Simulation summary

We ran TM on Zr3Ru2Cu (P4/mmm) (on the lattice of Zr3Fe2Cu) and found that its average DOS within approximately ±0.2 eV of the Fermi level is 0.589 states/eV per atom.